DFT results

Q: What does HSE06 hybrid DFT give for TaMoCo [I4mm] (remark: doubtful)?
A: The lowest optical phonon at the zone centre (negative if imaginary) is 121.9 cm⁻¹.

Task: estimate the r2SCAN meta-GGA result for InGaAl₄As₄P₂ [Cm].
Answer: density 3.960 g/cm³, mean distance to the nearest neighbour 2.424 Å, lattice constant a 20.86 Å, lattice constant b 4.008 Å, lattice constant c 6.959 Å and β of the conventional cell 109.5 °

Q: What does r2SCAN meta-GGA give for MoAu₃ [Pmmn] (remark: doubtful: it includes the strain energy of another functional's geometry)?
A: The formation energy is 0.35 eV per atom.

Q: What does r2SCAN meta-GGA give for Ca₂MgZnN [P4/mmm]?
A: The formation energy is -0.51 eV per atom.

Q: What does HSE06 hybrid DFT give for Li₂Ga₂SiS₆ [Cc]?
A: The density is 2.706 g/cm³, the mean distance to the nearest neighbour is 2.244 Å, the lattice constant a is 11.68 Å, the lattice constant b is 7.122 Å, the lattice constant c is 11.61 Å and the β of the conventional cell is 108.2 °.

Task: estimate the DFT (PBEsol) result for HfIr₆Sn [P4/mmm].
Answer: formation energy -0.40 eV per atom

Task: estimate the r2SCAN meta-GGA result for CoNi2Cu3Al6 [Pm] (+3% biaxial strain in the (001) plane) (remark: doubtful).
Answer: volume 12.6 Å³ per atom

Task: estimate the rev-vdW-DF2 result for Ti₂VMoSe₈ [Pmm2].
Answer: formation energy -0.84 eV per atom